DFT results

With PET-OMat-S (machine-learned potential), we obtain for Eu$_{2}$Mg$_{4}$AgAu [Amm2] a VRH shear modulus G of 18.82 GPa, a Young's modulus (Voigt–Reuss–Hill average) of 48.41 GPa, a highest Γ-point phonon frequency of the simulation cell of 227.0 cm^-1, an excess enthalpy over a mechanical mixture of Cmcm EuMg$_{2}$Au and Cmcm EuMg$_{2}$Ag of 1.582 meV atom⁻¹, a VRH Poisson's ratio of 0.286 and a v$_{L}$ (polycrystal) of 3.298 km/s. With hybrid DFT (HSE06), we obtain for alpha-ThSi2-type lanthanum disilicide [I4$_{1}$/amd] a calculated band gap of 0.00 eV. When it is measured, the band gap is 0 eV (tetragonal, a metal, no gap).